According to r2SCAN + T-matrix and Boltzmann transport, As incorporated on the Sb sublattice (As_Sb) in zinc-blende aluminum antimonide (1 × 10²⁰ neutral defects per cubic centimeter) (remark: this method missed its lab check) has a ⟨τph-def⁻¹⟩ at 0.5 THz (mass difference only) of 0.0098 ns⁻¹, a ⟨τph-def⁻¹⟩ at 1 THz (mass difference only) of 0.18 ns⁻¹, a ⟨τph-def⁻¹⟩ at 1.5 THz (mass difference only) of 1.4 ns⁻¹, a ⟨τph-def⁻¹⟩ at 2 THz (mass difference only) of 7.4 ns⁻¹ and a ⟨τph-def⁻¹⟩ at 3 THz (mass difference only) of 32 ns⁻¹.
At the rev-vdW-DF2//r2SCAN+rVV10 level, the reaction Hf(MeCp)2Me(OMe) → C14H19HfO* + H* (by C-H scission; Hf(MeCp)2Me(OMe) = methoxo(methyl)bis(methylcyclopentadienyl)hafnium) at a full inhibitor layer of butylphosphonic acid (bound by BuPO3H2 → PC4H10O3* + ½ H2; 5.7 per nm²) on clean (0001) surface of ruthenium (supercell area of 1.57 nm²) (remark: not checked against measurements; a surface atom is drawn up, over an unknown barrier; from a constrained structure, not a true saddle; the reference layer relaxed to a lower form) shows a ΔE‡ relative to the separated reactants of 7.48 eV, an activation energy from the adsorbed state of 8.07 eV and an increase in TS energy caused by the inhibitor, relative to the uninhibited surface, each at its best site of 9.21 eV.
According to DFT-PBEsol, w-AlN:Sc with Sc at 8.33% of cation sites ((0001) film under -2% biaxial strain, one quasirandom Al44Sc4N48 supercell, lowest of the unconstrained polarization-reversal paths found, 48 f.u. reversed) (remark: not checked against measurements) has a polarization switching barrier of 85.9 meV per formula unit.
According to r2SCAN + Boltzmann transport with a constant mean free path, Ca2N [R-3m] (r2SCAN structure) (remark: this method missed its lab check; without dispersion, so weakly bound layers or chains may lie too far apart; so anisotropic that a polycrystal's value can lie far from the mean) has an effective carrier density derived from the magnitude of the averaged Hall coefficient at 295 K of 2.04 ×10²² cm⁻³ and a μ_Hall/ℓ (T = 295 K, MFP ℓ in nm) of 0.940 cm² V⁻¹ s⁻¹.